First-principles data

CoNiCuGe2 [P3m1] was studied in r²SCAN, where its formation energy from the elements equals 0.05 eV atom⁻¹.
Within r²SCAN, CaMg2As2 [P-3m1] is found to have a formation energy from the elements of -1.14 eV atom⁻¹.
ZrAu [Cmcm] was studied in optB86b-vdW, where its formation energy from the elements equals -0.53 eV atom⁻¹.
Cs2VF5 [P4/mmm] was studied in r²SCAN, where its formation energy from the elements equals -3.23 eV atom⁻¹.
InGeSe3 [P-31m] was studied in r²SCAN+rVV10, where its formation energy from the elements equals -0.52 eV atom⁻¹.
Within r²SCAN, CsTh2(PO4)3 [C2/c] is found to have a formation energy from the elements of -3.13 eV atom⁻¹.
Sr3SiO [Pnma] was studied in r²SCAN+rVV10, where its formation energy from the elements equals -1.53 eV atom⁻¹.
NiPt3Si4 [Pm] was studied in r²SCAN, where its formation energy from the elements equals -0.64 eV atom⁻¹.
Within r²SCAN, ScNi6Ge6 [P6/mmm] is found to have a formation energy from the elements of -0.36 eV atom⁻¹.
Fe3Ni12Rh [P4/mmm] was studied in r²SCAN, where its formation energy from the elements equals -0.09 eV atom⁻¹.
Within r²SCAN+rVV10, Sc4RhTe [Pnma] is found to have a formation energy from the elements of -0.84 eV atom⁻¹.
Within r²SCAN+rVV10, ordered Mg0.5Hg0.5Te [R3m] is found to have a formation energy from the elements of -0.58 eV atom⁻¹.
Within r²SCAN, Ag3BiMg2O6 [R-3c] is found to have a formation energy from the elements of -1.40 eV atom⁻¹.
ZrTiC [C2/m] was studied in r²SCAN, where its formation energy from the elements equals -0.70 eV atom⁻¹.
L10 NiPt [P4/mmm] was studied in r²SCAN, where its formation energy from the elements equals -0.13 eV atom⁻¹. In the lab, Pt0.5Ni0.5 (alloy, Fm-3m) shows a formation enthalpy of -9.264 kJ/mol (298 K, solid solution, from solid Pt and Ni).
Within r²SCAN, La2HfPd9 [P4/mmm] is found to have a formation energy from the elements of -0.84 eV atom⁻¹.
Yb2Cr2C3 [C2/m] was studied in r²SCAN, where its formation energy from the elements equals -0.25 eV atom⁻¹.
Bi4In2S9 [P-3c1] was studied in r²SCAN+rVV10, where its formation energy from the elements equals -0.50 eV atom⁻¹.
Within r²SCAN, TiPt4Zn3 [Pmma] is found to have a formation energy from the elements of -0.76 eV atom⁻¹.
Cd3BeO4 [Pmn21] was studied in r²SCAN, where its formation energy from the elements equals -1.58 eV atom⁻¹.
La4Ga6O15 [Ima2] was studied in GGA-PBEsol, where its formation energy from the elements equals -2.59 eV atom⁻¹.
Gd2OsAg [P4/mmm] was studied in r²SCAN, where its formation energy from the elements equals -0.24 eV atom⁻¹.
Sr2CuGa [Amm2] was studied in r²SCAN, where its formation energy from the elements equals -0.24 eV atom⁻¹.
Within r²SCAN, Cu2HgSiTe3Se [Cm] is found to have a formation energy from the elements of -0.19 eV atom⁻¹.